Calculated properties

Q: What does rVV10 give for NOClF4 (space group I4cm, #108) (4.5 GPa) (remark: without LO-TO splitting)?
A: The highest zone-center phonon is 2157 cm⁻¹.